Simulation summary

Crystal & Symmetry & Case & Functional & Volume per atom [A^3/atom] \\
\hline
ScIrNiGe$_2$ & I$\bar{4}$m2 & - & PBEsol & 15.6 \\
HfTiSe$_4$ & C2/m & - & rev-vdW-DF2 & 23.2 \\
CaSn$_2$Bi$_2$ & R$\bar{3}$m & ε$_{biax}$ = -2% in the (10$\bar{1}$0) plane & PBEsol & 30.7 \\
CaPbF$_6$ & R$\bar{3}$ & - & PET-MAD-S 1.6+D3(BJ) (machine-learned potential) & 12.3 \\